Simulation summary

Q: What does M06-SX give for MoW2Se3STe2 [P1, no. 1] (ordering with P1 symmetry, 46% of pairs unlike) (remark: doubtful: it includes the strain energy of another functional's geometry)?
A: The E − E(Cm order, 42% unlike pairs) is 5.212 meV/atom.

Q: What does HSE06 give for In8AlGaAs10 [Cm] (+2% uniaxial strain along [010])?
A: The theoretical Eg^dir is 0.552 eV.